First-principles data

Q: What does GAM give for Sr₂Cu₂MgO₂Se₂ (No. 139)?
A: The electron band mass is 0.18 m_e.

Task: estimate the r²SCAN+rVV10 result for Pb₂CaB₆O₁₂ (No. 148) (remark: doubtful).
Answer: electron band mass 2.68 m_e